formula & space group & case & functional & density of states within about 0.4 eV of the Fermi level [states/eV per atom] \\
\hline
PtV3N & Pm-3m & H substituting for N (H_N), 1 in 7 & DFT (PBEsol) & 0.882 \\
Ca2PtGe3 & P6/mmm & Al substituting for Ge, 1 in 12 & DFT (r2SCAN) & 0.294 \\